Calculated properties

Formula & Symmetry & System & Method & Remark & Result \\
\hline
β-ZrF₄(100) slab with one ZrF₄ unit added & - & added Zr atom (originally bonded to 6 F) carrying 3 CH3COO (the surface has 3 F fewer), in-plane supercell area: 1.54 nm2 & r²SCAN+rVV10 & crowded by its periodic images & Bader charge of the Zr atom 2.85 e; total Bader charge of the ligands -1.87 e; outward displacement of the Zr atom 0.19 Å; length of the Zr atom's shortest bond to the surface 2.09 Å; number of the Zr atom's remaining bonds to the surface 3 \\
BiSbTe₃ & No. 10 & zirconium at the antimony position, chemically ordered alloy & r²SCAN+rVV10 & - & Bader charge of the Zr atom (defect charge +1) 1.79 e \\
fluorinated monoclinic ZrO2(-111), with 18.0 F per nm² & - & top Zr atom (originally bonded to 6 F; already out on the surface, 6.4 Å from its lattice site) carrying 2 NH3, in a rebuilt form of the surface, 1.33 nm² cell & r²SCAN+rVV10 & the surface has many rebuilt forms, and lower ones may exist; the surface is metastable, as it has a lower form & Bader charge of the Zr atom 2.79 e; total Bader charge of the ligands 0.27 e; outward displacement of the Zr atom -0.30 Å; length of the Zr atom's shortest bond to the surface 2.17 Å; number of the Zr atom's remaining bonds to the surface 3 \\
Al₈SbAs₇ & No. 216 & zirconium at the aluminum position, ordered alloy, 16e Wyckoff site, 4-fold As coordination, average bond length 2.48 Å & r²SCAN & - & Bader charge of the Zr atom (defect charge +1) 1.82 e \\